| Crystal | Space group | System | Method | Remark | Result |
|---|---|---|---|---|---|
| Na2ThBrCl5 | Cm | - | r2SCAN+D3(BJ) | - | theoretical density 3.373 g/cm³; average nearest-neighbor distance ⟨dNN⟩ 2.730 angstrom; a 7.129 angstrom; b-axis length 12.30 angstrom; unit-cell parameter c 6.009 angstrom; ∠(a, c) of the conventional cell 90.96 deg |
| TiMo3S4Te4 | P3m1 | +1% [11-20] uniaxial strain, lateral dimensions fixed | HSE06+D3(BJ) | - | mean density of states in a window of roughly ±0.4 eV centred on EF 0.188 states/eV per atom; strain energy Es 0.935 meV atom⁻¹; uniaxial tensile stress (negative in compression) 1.632 GPa |
| VMo2CrO6 | R3 | under an applied pressure of 2 GPa | GGA-PBEsol | without LO-TO splitting | highest optical phonon frequency at Γ 701 1/cm |
| H5NF2 | Imm2 | - | HSE06+D3 | - | calculated Eg (direct) 9.046 eV |